interstitial H in a non-crystalline In-Al-Zn mixed oxide (In:Al:Zn = 3:1:2 by moles of metal), structure 5, 154 atoms per cell, EF = EC, μ = ½E(H₂) / HSE06 (relaxed in HSE06) (remark: a learned potential made the glass; not checked against measurements) / formation energy at the most stable site in charge state +1 -0.95 eV / most-stable-site formation energy (charge -1, only hydridic H counted at -1) 0.81 eV / formation energy of the charge -1 defect at its most stable site as an OH group with two electrons trapped alongside 0.16 eV
oxygen vacancy in amorphous indium–gallium–zinc oxide (In:Ga:Zn atomic ratio 1:1:4), structure 4, 156 atoms per cell, EF = EC, μ = ½E(O₂) / HSE06 (relaxed in HSE06) (remark: a learned potential made the glass; not checked against measurements) / formation energy at the most stable site in charge state +2 2.51 eV